Calculated properties

* gas-phase reaction SiH3(NMe2) + H2O → SiH2(NMe2)(OH) + H2: PBE0-D3(BJ) modulus of the imaginary harmonic frequency of the transition structure 1180 cm⁻¹, internuclear distance of the partially broken O-H bond in the activated complex 1.134 Å, internuclear distance of the partially broken Si-H bond in the activated complex 1.755 Å, forming H-H bond length in the transition state 1.124 Å, internuclear distance of the partially formed Si-O bond in the activated complex 1.884 Å